Calculated properties

DFT-HSE06 run on wurtzite GaN with Sr on 12.5% of the cation sites and Sn on 12.5% of the cation sites, stress-free, one quasi-random Ga36Sr6Sn6N48 cell (remark: not checked against measurements) finished: √(C_33^D/ρ) = 6.89 km/s
DFT-PBEsol run on wurtzite-phase AlN in which arsenic occupies 4.17% of the anion positions, stress-free, Al48N46As2 cell finished: √(C_33^D/ρ) = 10.54 km/s